HgP2 in P43212, no. 96, (001) facet, t_film = 4.9 Å | r2SCAN+SOC (remark: doubtful: it includes the strain energy of another functional's geometry) | surface energy 0.41 J/m²
Ti3W4 in R-3m, (0001) surface, 19.0 Å film | DFT-r2SCAN | surface energy 3.29 J/m²
Ge2HfNi3 in P63/mmc, no. 194, (10-10) facet, t_film = 10.5 Å | GAM (remark: doubtful: it includes the strain energy of another functional's geometry) | surface energy 1.91 J/m²
Ni3Fe in P63/mmc, (0001) surface, 6.0 Å film | SevenNet-0 (machine-learned potential) | surface energy 1.72 J/m²
fcc Ir in Fm-3m, (311) surface, 6.9 Å film | HSE03 (remark: doubtful: it includes the strain energy of another functional's geometry) | surface energy 3.21 J/m²
BLiMgN2 in I-4m2, no. 119, (100) facet, t_film = 7.6 Å | DFT-PBEsol | surface energy 0.73 J/m²
CNTa4 in C2/m, no. 12, (010) facet, t_film = 4.6 Å | DFT-HSE06 (remark: doubtful: it includes the strain energy of another functional's geometry) | surface energy 3.37 J/m²
Ga3Ge2Sc3Zn in P-62m, no. 189, (10-10) facet, t_film = 17.6 Å | DFT-HSE06 (remark: doubtful: it includes the strain energy of another functional's geometry) | surface energy 1.02 J/m²